DFT results

SnAl5Cu3Ag6 (Fmm2) was studied in MACE-MPA-0 (machine-learned potential) (remark: doubtful: it includes the strain energy of another functional's geometry), where its enthalpy of mixing ΔH_mix from the I4/mmm end members Ag2CuSn2 and Ag2CuAl2 equals 35.99 meV per atom.